First-principles data

At the r²SCAN+rVV10 level, the ligand transfer F* + Si(CH3)4 → CH3* + SiF(CH3)3, which hands CH3 to a top Zn atom (originally bonded to 5 F) on ZnF2(110) slab (1.65 nm² cell) shows a ΔE_ZPE for the barrier measured from the adsorbed state of -0.04 eV, a zero-point vibrational energy correction to the TS energy, with separated reactants as the zero of energy of -0.03 eV, a ΔZPE of adsorption before reaction of 0.01 eV and a change in zero-point energy from the separated reactants to the separated products of -0.03 eV. According to r²SCAN+rVV10, the reaction SiH3Cl(g) → SiH2Cl* + H* (dissociative adsorption) at two neighbouring top atoms (bare Si and bare Si) on otherwise H-covered Si(111) (1.15 nm² cell) has a ZPE(TS) − ZPE(adsorbed state) of -0.05 eV, a ZPE correction to the apparent activation barrier, measured from the separated reactants of -0.04 eV, a zero-point correction to E_ads before reaction of 0.01 eV and a zero-point correction to ΔE_rxn, from the separated reactants to the product of 0.04 eV. At the r²SCAN+rVV10 level, the reaction SiH4 → SiH3* + H* (dissociative adsorption) on bare TiN(100) surface (1.16 nm² cell) (remark: its electronic state is in doubt) shows a ZPE(TS) − ZPE(adsorbed state) of -0.14 eV, a ZPE correction to the apparent activation barrier, measured from the separated reactants of -0.06 eV, a zero-point correction to E_ads before reaction of 0.08 eV and a zero-point correction to ΔE_rxn, from the separated reactants to the product of -0.02 eV. According to r²SCAN+rVV10, the reaction N-W(NtBu)2(NMe2)* + NH3 → N-W(NtBu)2(NH2)* + HNMe2 (co-reactant's ligand exchange; following N-H* + W(NtBu)2(NMe2)2 → N-W(NtBu)2(NMe2)* + HNMe2; the grafted W is bonded to one NH of the surface) on β-Si3N4(0001) with 6.0 NH2 and 6.0 NH per nm² (1.50 nm² cell) has a ZPE(TS) − ZPE(adsorbed state) of -0.14 eV, a ZPE correction to the apparent activation barrier, measured from the separated reactants of -0.01 eV, a zero-point correction to E_ads before reaction of 0.14 eV and a zero-point correction to ΔE_rxn, from the separated reactants to the separated products of 0.04 eV. According to r²SCAN+rVV10, the reaction Hf(NEtMe)4 → Hf(NEtMe)3* + NEtMe* (dissociative adsorption) on bare α-Al2O3(0001) (1.37 nm² cell) (remark: the saddle may be that of another motion) has a ZPE(TS) − ZPE(adsorbed state) of -0.03 eV and a ZPE correction to the apparent activation barrier, measured from the separated reactants of 0.01 eV. At the r²SCAN+rVV10 level, the reaction HfCl4 → HfCl3* + Cl* (dissociative adsorption) on monolayer h-BN (1.35 nm² cell) (remark: the saddle may be that of another motion) shows a ZPE contribution to E_a (from the adsorbed state) of -0.01 eV and a ZPE(TS) − ZPE(separated reactants) of 0.00 eV. According to r²SCAN+rVV10, the etch step (*O)3SiF + NH3(g) → (*O)2SiF(NH2) + *OH (NH3 breaking the Si-O back bond) on SiO2 (amorphous, OH surface density 4.1/nm²) (at the Si that starts bonded to F at 1.58, O at 1.60, O at 1.61 and O at 1.63 Å, whose 1.61 Å bond breaks, 1.45 nm² cell) (remark: one patch of a glass that a learned potential made; one site of one small amorphous model; the reference surface relaxed to a lower form; the surface is metastable, as it has a lower form) has a zero-point vibrational energy (ZPVE) correction to the barrier height from the adsorbed state of 0.01 eV, a change in zero-point energy from the separated reactants to the transition state of 0.12 eV, a ΔZPE for reactant adsorption of 0.1 eV and a zero-point vibrational energy (ZPVE) contribution to the reaction energy from isolated reactants to product of 0.08 eV. At the r²SCAN+rVV10 level, the reaction H* + H* → H2(g) (recombinative desorption) at the two atoms of one dimer (Ge-H and Sn-H) on otherwise clean Ge(001)-2×1 (2.56 nm² cell) (remark: the surface rearranged as it relaxed) shows a ΔZPE‡ of -0.08 eV and a zero-point energy correction to the reaction energy to the separated products of -0.11 eV. According to r²SCAN+rVV10, the reaction OMe* → O* + CH3* (ligand's decomposition on a metal; following MeOH → OMe* + H) on uncovered Mo(110) surface (1.12 nm² cell) (remark: a structure isn't fully relaxed) has a ΔZPE‡ of -0.13 eV. At the r²SCAN+rVV10 level, the etch step (*Ge)2(*SiBr)GeBr → (*Ge)2GeBr2 + *Si (Br moving from its neighbour; once the site has reacted with 1 Br2) on bare Si0.5Ge0.5(100), with buckled dimers (p(2×2)) (1.22 nm² cell) (remark: one random arrangement of the alloy; other bonds change too; the saddle covers only a later part of the step) shows a zero-point energy correction to the barrier height of -0.02 eV. According to r²SCAN+rVV10, the reaction O-H* + O-Hf(NEtMe)3* → (O)2Hf(NEtMe)2* + HNEtMe (later ligand exchange; following O-H* + Hf(NEtMe)4 → O-Hf(NEtMe)3* + HNEtMe; the grafted Hf is bonded to two O of the surface) on amorphous InGaZnO4 with 6.9×10¹⁴ OH/cm² (1.16 nm² cell) (remark: one patch of a glass that a learned potential made) has a ZPE(TS) − ZPE(initial state of the path) of -0.11 eV. According to r²SCAN+rVV10, the reaction SiH4(g) + H* → SiH3* + H2(g) (exchange with a surface group; the molecule's Si atom gives one of its own H atoms to the leaving group, and takes the surface's) at a surface C atom at a step's edge on bilayer-stepped 4H-SiC(0001):H surface (2.62 nm² cell) (remark: the saddle covers only a later part of the step) has a ZPE(TS) − ZPE(adsorbed state) of -0.21 eV and a ZPE correction to the apparent activation barrier, measured from the separated reactants of -0.19 eV. According to r²SCAN+rVV10, the etch step *TiF2 + HCl(g) → *TiF2-Cl + H (on 1 O) (HCl splitting its H-Cl bond) on fluorinated rutile TiO2(110), with 5.2 terminal F and 5.2 bridging F per nm² (at a site where one Ti atom starts bonded to O at 1.86, O at 1.90, O at 1.90, O at 2.02, F at 1.97, F at 1.97 Å, 1.15 nm² cell) (remark: sensitive to the slab's thickness; the surface is metastable, as it has a lower form) has a ΔE_ZPE for the barrier measured from the adsorbed state of 0.00 eV, a zero-point vibrational energy correction to the TS energy, with separated reactants as the zero of energy of 0.03 eV and a ΔZPE of adsorption before reaction of 0.03 eV. According to r²SCAN+rVV10, the reaction PH3(g) → PH2* + H* (dissociative adsorption) at the two atoms of one dimer (bare Si and bare Si) on clean Si0.25Ge0.75(001)-2×1, strained to the lattice of Si (−3.0%) (2.36 nm² cell) (remark: one random arrangement of the alloy) has a ZPE(TS) − ZPE(adsorbed state) of -0.10 eV, a ZPE correction to the apparent activation barrier, measured from the separated reactants of -0.01 eV, a zero-point correction to E_ads before reaction of 0.10 eV and a zero-point correction to ΔE_rxn, from the separated reactants to the product of 0.06 eV. According to r²SCAN+rVV10, the reaction Ru(dmbd)(CO)3 → C9H9O3Ru* + H* (dissociative adsorption; dmbd = 2,3-dimethylbutadiene) on bare Pt(111) (1.07 nm² cell) (remark: its electronic state is in doubt) has a ZPE(TS) − ZPE(adsorbed state) of -0.18 eV, a ZPE correction to the apparent activation barrier, measured from the separated reactants of -0.19 eV, a zero-point correction to E_ads before reaction of 0.00 eV and a zero-point correction to ΔE_rxn, from the separated reactants to the product of -0.16 eV. At the r²SCAN+rVV10 level, the reaction O-H* + HfCl4 → O-HfCl3* + HCl (first ligand exchange) on GaAs(110) passivated with OH on Ga and H on As, one on each top-layer atom (1.35 nm² cell) shows a ZPE(TS) − ZPE(adsorbed state) of -0.14 eV, a ZPE correction to the apparent activation barrier, measured from the separated reactants of -0.08 eV, a zero-point correction to E_ads before reaction of 0.06 eV and a zero-point correction to ΔE_rxn, from the separated reactants to the separated products of -0.08 eV. According to r²SCAN+rVV10, the reaction PH3(g) → PH2* + H* (dissociative adsorption) at the two atoms of one dimer (bare Ge and bare Ge) on clean Ge(001)-(2×1) under −3.0% biaxial strain (2.41 nm² cell) has a ZPE(TS) − ZPE(adsorbed state) of -0.11 eV, a ZPE correction to the apparent activation barrier, measured from the separated reactants of -0.02 eV, a zero-point correction to E_ads before reaction of 0.08 eV and a zero-point correction to ΔE_rxn, from the separated reactants to the product of 0.04 eV. At the r²SCAN+rVV10 level, the reaction PH3(g) → PH2* + H* (dissociative adsorption) at the two atoms of one dimer (bare Si and bare Si) on uncovered Si0.75Ge0.25(001) growth surface with 2×1 surface symmetry (2.41 nm² cell) (remark: one random arrangement of the alloy) shows a ZPE(TS) − ZPE(adsorbed state) of -0.10 eV, a ZPE correction to the apparent activation barrier, measured from the separated reactants of 0.00 eV, a zero-point correction to E_ads before reaction of 0.09 eV and a zero-point correction to ΔE_rxn, from the separated reactants to the product of 0.06 eV. At the r²SCAN+rVV10 level, the reaction GaCH3(g) + H* → GaH(CH3)* (insertion in a surface bond) at a surface N atom on hydrogen-covered GaN(000-1) (H on three top atoms in four, 1.05 nm² cell) shows a ZPE(TS) − ZPE(adsorbed state) of -0.16 eV, a ZPE correction to the apparent activation barrier, measured from the separated reactants of -0.10 eV, a zero-point correction to E_ads before reaction of 0.06 eV and a zero-point correction to ΔE_rxn, from the separated reactants to the product of -0.02 eV. According to r²SCAN+rVV10, the reaction OH* + EtSH → SEt* + H2O (surface group's replacement) on hydroxylated β-Ga2O3(010), with 5.8 terminal OH and 5.8 bridging OH per nm² (1.37 nm² cell) has a ZPE(TS) − ZPE(adsorbed state) of -0.09 eV, a ZPE correction to the apparent activation barrier, measured from the separated reactants of -0.03 eV, a zero-point correction to E_ads before reaction of 0.06 eV and a zero-point correction to ΔE_rxn, from the separated reactants to the separated products of 0.01 eV. At the r²SCAN+rVV10 level, the reaction SiMe3(NMe2) → SiMe3* + NMe2* (dissociative adsorption) on bare ZrO2(-111) in the monoclinic phase (1.33 nm² cell) shows a ZPE(TS) − ZPE(adsorbed state) of -0.03 eV, a ZPE correction to the apparent activation barrier, measured from the separated reactants of -0.04 eV, a zero-point correction to E_ads before reaction of 0.00 eV and a zero-point correction to ΔE_rxn, from the separated reactants to the product of -0.01 eV. According to r²SCAN+rVV10, the reaction O-H* + MoO2Cl2 → O-MoO2Cl* + HCl (first ligand exchange) on hydroxylated bixbyite In2O3(111) with 3.4 bridging OH/nm² (1.78 nm² cell) (remark: a more strongly bound state lies off this path) has a ZPE(TS) − ZPE(adsorbed state) of -0.14 eV and a zero-point correction to E_ads before reaction of 0.06 eV. At the r²SCAN+rVV10 level, the reaction Pb (adatom) + Si (top layer) → Pb (top layer) + Si (adatom) (an adatom's exchange into the top layer) on clean Si(001)-(2×1) under −1.5% biaxial strain (2.29 nm² cell) (remark: a structure isn't fully relaxed) shows a ΔZPE‡ of -0.02 eV. At the r²SCAN+rVV10 level, the ligand transfer F* + SiCl3(CH3) → Cl* + SiFCl2(CH3), which hands Cl to a top Zn atom (originally bonded to 4 F and 1 O) on fluorinated wurtzite ZnO(10-10) with 11.9 F/nm² (1.34 nm² cell) (remark: the surface is metastable, as it has a lower form) shows a ΔE_ZPE for the barrier measured from the adsorbed state of 0.01 eV, a zero-point vibrational energy correction to the TS energy, with separated reactants as the zero of energy of 0.02 eV, a ΔZPE of adsorption before reaction of 0.02 eV and a change in zero-point energy from the separated reactants to the separated products of 0.01 eV.